Computed values

crystal	symmetry	method	hole mass (harmonic mean over directions) [m_e]	shear modulus (Hill average) [GPa]	Young's modulus (Hill average) [GPa]	elastic constant C11 [GPa]	elastic constant C12 [GPa]
NaSbTe2	R3m	DFT (PBEsol)	0.497	14.02	36.61	56.67	21.09